Computed values

Within r2SCAN, the (010) facet of K$_2$HSBr (P2$_1$/m, #11) (12.0 Å film) is found to have a γ$_{surf}$ of 0.2 J/m².

Within PBEsol, NaHF$_2$ (Pnnm, #58) is found to have a m$_e$* of 0.59 m0.